BiKPb(10-10) surface [No. 186], 8.1 Å thick layer | PBEsol | γ_surf: 0.49 J/m2
Bi2Ge3O9 [No. 176], W replacing Bi, 1 in every 4 substituted | WC | total magnetization of the cell: 3.001 μB | highest spin magnetic moment among all atomic sites: 1.967 μB
RuSn3Sr [No. 107] | r2SCAN | cell volume per atom: 25.9 Å³/atom
Au2Ti(1 0 1) surface [No. 139], 6.3 Å thick layer | vdW-DF2 (remark: doubtful: it includes the strain energy of another functional's geometry) | γ_surf: 1.38 J/m2
GeSi8Sn3 [No. 156] | r2SCAN | unit cell dimension a: 4.059 angstrom | lattice parameter c: 19.95 angstrom
Mo2S5Te3W2 [No. 156], neutral Te vacancy (site 3 of 3), 48 atoms per supercell | r2SCAN+rVV10 | calculated E_LUMO − E_HOMO: 0.000 eV
ScTe3, sheet | r2SCAN+SOC | mean density of states in a window of roughly ±0.4 eV centred on EF: 0.259 states/eV per atom
Zr4NiGa [P4/mcc], (101) surface, 6.1 Å film | PET-OMat-S (machine-learned potential) | γ_surf: 1.57 J/m2